DFT results

CoSi2 in Fm-3m, cleavage through a sheet of F on Si sites in the (111) plane, fluorite-type structure, 2.05 F per nm² or 1 per 4 primitive cells of the plane, neutral cell, cut between atomic planes 1.53 Å apart, with Si outermost on both sides by RPBE on rescaled r2SCAN geometries (remark: not checked against measurements) -> change in rigid work of separation per F atom relative to the pure crystal -1.64 eV, σ_max of the rigid traction–separation curve (estimated at the r²SCAN peak position) 21.3 GPa, relative change in peak traction compared with the pure crystal, estimated at the r2SCAN peak opening -15.4 %